An Au dopant on a Pd site in Al3Pd2Ba in Cmcm, #63 (1 in 8) was studied in mBEEF, where its DOS within ~0.4 eV of EF equals 0.404 states/eV per atom.